formula & space group & case & experiment & functional & result \\
\hline
bismuth antimonide & Pnma & - & BiSb (R-3m): density 8.392 g/cm³ (284.15 K, specific gravity of Bi-Sb alloy) & r2SCAN meta-GGA & density 7.83 g/cm³; energy above competing phases 43 meV/atom; cohesive energy 2.39 eV/atom; states at Fermi level 0.07 per eV per atom \\
Co$_{3}$Pt$_{4}$Sb & P4/mmm & - & - & r2SCAN meta-GGA & density 15.50 g/cm³; energy above competing phases 83 meV/atom; cohesive energy 5.06 eV/atom; states at Fermi level 0.41 per eV per atom \\
Th$_{4}$Pt$_{4}$CdPb & P4/m & - & - & r2SCAN meta-GGA & density 13.85 g/cm³; cohesive energy 6.17 eV/atom; states at Fermi level 0.577 per eV per atom \\
Ti$_{3}$Cu$_{3}$Sb$_{4}$ & R-3m & - & - & r2SCAN+rVV10 & density 7.05 g/cm³; energy above competing phases 38 meV/atom; cohesive energy 4.16 eV/atom; states at Fermi level 0.47 per eV per atom \\
Sr2LaO3 & P-6m2 & - & - & r2SCAN meta-GGA & density 5.78 g/cm³; energy above competing phases 108 meV/atom; cohesive energy 5.59 eV/atom \\
CuZr$_{2}$O$_{5}$ & P2$_{1}$/c & - & - & r2SCAN meta-GGA & density 5.93 g/cm³; energy above competing phases 42 meV/atom; cohesive energy 6.64 eV/atom \\
Fe$_{2}$PdAg & P4/mmm & - & - & r2SCAN meta-GGA & density 9.60 g/cm³; energy above competing phases 6 meV/atom; cohesive energy 4.14 eV/atom; states at Fermi level 0.52 per eV per atom \\
Sc$_{3}$NbN$_{4}$ & P6$_{3}$/mmc & - & - & r2SCAN meta-GGA & density 5.24 g/cm³; energy above competing phases 144 meV/atom; cohesive energy 6.59 eV/atom; states at Fermi level 0.13 per eV per atom \\
copper aluminum sulfide & P-42m & - & CuAlS2 (chalcopyrite, I-42d): density 3.47 g/cm³ & r2SCAN meta-GGA & density 3.15 g/cm³; energy above competing phases 148 meV/atom; cohesive energy 4.17 eV/atom \\
Mn2SiTe4 & Pnma & - & - & r2SCAN+rVV10 & density 5.44 g/cm³; energy above competing phases 31 meV/atom; cohesive energy 3.45 eV/atom \\
Hg$_{3}$Cd$_{4}$Te$_{6}$I$_{2}$ & P3m1 & - & - & r2SCAN meta-GGA & density 6.25 g/cm³; energy above competing phases 28 meV/atom; cohesive energy 1.88 eV/atom \\
germanium(IV) nitride & Cmcm & - & Ge3N4 (phase not stated): density 5.24 g/cm³ (298 K) & r2SCAN meta-GGA & density 7.01 g/cm³; energy above competing phases 583 meV/atom; cohesive energy 3.98 eV/atom \\
Au$_{2}$SnS$_{4}$ & P-1 & spin polarisation off & - & r2SCAN+rVV10 & density 5.94 g/cm³; cohesive energy 3.50 eV/atom \\
NiPtS2 & P42/m & - & - & r2SCAN+rVV10 & density 8.41 g/cm³; energy above competing phases 35 meV/atom; cohesive energy 4.77 eV/atom \\
FeRh$_{2}$ & I4/mmm & - & - & r2SCAN meta-GGA & density 10.87 g/cm³; energy above competing phases 77 meV/atom; cohesive energy 5.26 eV/atom; states at Fermi level 0.85 per eV per atom \\
Fe$_{5}$Si$_{2}$B & I4/mcm & - & - & r2SCAN meta-GGA & density 6.85 g/cm³; energy above competing phases 45 meV/atom; cohesive energy 5.08 eV/atom; states at Fermi level 0.71 per eV per atom \\